DFT results

compound, space group, case, method, remark, result
"N vacancy in a stack of amorphous ZrO2 sandwiched between TiN(001) electrodes, with an excess of 5.2 O per nm²", -, "4.3 Å inside the electrode from interface 1, at a site bonded to 6 Ti, 8.6×10¹³ per cm²", DFT-r2SCAN, one site in one model, "shortest distance across the vacancy, Ti-Ti 3.05 Å"
bixbyite In2O3, Ia-3, "N on O's site next to interstitial H, charge 0, C1 symmetry, local vibrational mode: the 3rd highest of 4, a bend or wag of H across its bond to N", DFT-r2SCAN, -, mode kinetic energy fraction on the defect H 0.96; tilt of the defect H atom's oscillation direction away from ⟨110⟩ 4 deg
"H-transfer step from adsorbed CH2 to the Mo(111) surface, CH2* → CH* + H*", -, -, harmonic transition-state theory on rev-vdW-DF2, this method missed its lab check on barriers, log10(kf/s⁻¹) at 200 °C 11.2; log10(kf/s⁻¹) at 300 °C 11.4; log10(kf/s⁻¹) at 400 °C 11.6; base-10 logarithm of the per-site reverse rate constant in s⁻¹ at 300 °C and unit coverages 6.3
rhombohedral AlF3, -, H interstitial defect (H_i), r2SCAN with HSE06 band edges, -, highest stable charge q 1 e; lowest stable charge state -1 e
gas-phase dissociative electron attachment e⁻ + Mo(cod)(CO)2 → Mo(cod)(CO)⁻ + CO, -, "cod: 1,5-cyclooctadiene", PBE0-D3(BJ)//ωB97X-D3(BJ), not checked against measurements, thermochemical threshold Eth(0 K) 1.16 eV
Si, -, "vacancy (VSi), in its lowest form at each charge", DFT-HSE06, it may have changed its form; a charge isn't stable at this strain, "Ev-referenced +2/+1 charge-state transition energy at +2% biaxial strain in the (001) plane, most favourable orientation -0.074 eV"
non-defect Ga-O bond near the interface of a-InGaZnO4 covered by a-Al2O3, -, "2.3 Å into the amorphous InGaZnO4 from interface 1, total charge 0, reaction: among the atoms of Ga-O + H2, a step that breaks Ga-O, In-O, In-O, In-O, Zn-O, Zn-O, Zn-O, O-Al and H-H and forms In-O, In-O, Zn-O, Zn-H, Zn-O, O-H and O-Al", HISS, one path at one site in one model; a more direct path may be much lower; may include a change elsewhere in the stack; not checked against measurements, relative energy of the transition state (zero: separated neutral site and H2 gas molecule) 1.53 eV
"HfO2 in the monoclinic P21/c phase with Ce on 6.25% of cation sites, the dopants occupying adjacent cation planes in turn, planes perpendicular to the polar-phase b axis", -, "stress-free, Hf30Ce2O64 cell", DFT-HSE06, not checked against measurements, pseudocubic short-axis length 5.156 Å; bpc (apc ≤ bpc ≤ cpc) 5.192 Å; largest of the three pseudocubic cell lengths 5.327 Å
the reaction Rh(CH2CHCH2)3* → Rh(CH2CHCH2)2(CH2CHCH)* + H* on Rh(111) precovered with 5.1 O per nm², -, 1.57 nm² cell, rev-vdW-DF2, this method missed its lab check on clean surfaces' barriers; any barrier to entering the layer is left out, energy of the activated complex relative to the reactant in the gas phase -0.52 eV
non-crystalline InGaZnO4 formed by cooling at 3 kelvin per picosecond, -, "O atom (neighbours Ga at 1.86 Å (which has 5 O), In at 2.10 Å (5 O), In at 2.10 Å (5 O); 2.57 Å from the defect) at an O vacancy (charge 0; the missing O was bonded to 3 In and 1 Zn; nearest metals In at 1.4 Å, In at 2.0 Å, In at 2.7 Å, Zn at 2.7 Å and Ga at 3.1 Å)", LAK on r2SCAN geometries, such values missed their lab check; a learned potential made the glass; it may ionize in a larger cell, C_Q (e²qQ/h) of ¹⁷O 5.23 MHz; electric field gradient asymmetry parameter 0.23
reaction Ti(CH3)(Cp)* → Ti(CH3)* + (Cp)* on N/Ti-terminated TiN(100), -, -, harmonic transition-state theory on RPBE//rev-vdW-DF2, "only an estimate, as no saddle converged", log10(kf/s⁻¹) at 200 °C -14.4; log10(kf/s⁻¹) at 300 °C -9.6; log10(kf/s⁻¹) at 400 °C -6.1; base-10 logarithm of the per-site reverse rate constant in s⁻¹ at 300 °C and unit coverages 8.0
gaseous Si2F6, -, name: hexafluorodisilane, PBE0-D3(BJ)//ωB97X-D3(BJ), not checked against measurements, E(neutral) − E(anion) at the anion's equilibrium geometry 2.44 eV
amorphous SiO2 with 4.1 Si-CH3 per nm², -, "one impact of a neutral 25 eV Ar atom, incident along the normal, aimed at a point 0.1 Å from the highest Si atom, on a line that passes 1.28 Å from H 1.7 Å above the top and 1.40 Å from C 0.8 Å above the top, slab at 0 K, depths below the host's highest atom, negative above it", r2SCAN molecular dynamics, "the total energy wasn't well conserved; one trajectory, not a mean; a learned potential made the glass", kinetic energy of the substrate at t = 1.2 fs 0.00 eV; kinetic energy of the substrate at t = 7.1 fs 0.00 eV; kinetic energy of the substrate at t = 13 fs 0.04 eV; kinetic energy of the substrate at t = 19.1 fs 0.66 eV; kinetic energy of the substrate at t = 25.5 fs 2.49 eV; kinetic energy of the substrate at t = 34.3 fs 5.97 eV
aqueous-phase OH⁻ attack cleaving the Nb–N linkage of the NbO(OH)2-NHNbO(OH)2 cluster representing an oxidized niobium nitride surface, -, "3 further explicit waters, etchant at 1 mol/L, hydrolysis", PBE0-D3(BJ)/SMD//B3LYP-D4, "this method missed its lab check; the change with temperature is unreliable; the metal has fewer neighbors than in many solids, so may react far more easily than its film; the metal may hold too few waters; ωB97M-V's barriers on metals are below measured ones; forms with a further bridge, which can be much lower, were left out", common logarithm of the transition-state theory (TST) rate per bond per second in 1 molar etchant at 80 °C 6.3
free-standing (011) slab of polar orthorhombic (Pca21) ZrO2 with 8 cation layers, -, "polar axis c, with 2 H2O taken up on each face per 38 Å² cell", one-shot HSE06 on r2SCAN+rVV10 orbitals and geometries, not checked against measurements, E(parent bulk) − E(monoclinic P21/c bulk) 62.4 meV per cation
gaseous OsCl4, -, name: osmium tetrachloride, ωB97M-V without VV10//ωB97X-D3(BJ), a ground state's spin is unsure, dipole moment μ 0.00 D